When Y₇ScO₁₂ in C2/c is calculated with r²SCAN, the average vibrational frequency of the yttrium atoms is 201 cm⁻¹, the average vibrational frequency of the scandium atoms is 258 cm⁻¹ and the average vibrational frequency of the oxygen atoms is 404 cm⁻¹.

When monoclinic SrBiO₃ is calculated with HSE06 with spin–orbit coupling, the undoped thermopower at 600 K with ∇T along the direction of best electrical conduction is -357 μV K⁻¹, the undoped thermopower at 900 K with ∇T along the direction of best electrical conduction is -260 μV K⁻¹, the intrinsic thermopower along the second most conductive direction at 600 K is -58 μV K⁻¹, the intrinsic thermopower along the second most conductive direction at 900 K is -61 μV K⁻¹, the 600 K undoped thermopower along the axis of third-highest σ is -579 μV K⁻¹ and the 900 K undoped thermopower along the axis of third-highest σ is -333 μV K⁻¹.

When AuAlS₂ in P6₃/mmc (600 K) is calculated with r²SCAN, the median free path of the heat carriers is 25 nm, the median vg of heat-carrying phonons is 3.4 km/s and the median phonon scattering time for heat-carrying modes is 7.8 ps.

When CdS in R3m is calculated with r2SCAN with spin–orbit coupling, the electrical conductivity per relaxation time σ/τ of the undoped material at 900 K is 0.00026 ×10¹⁸ per Ω m s.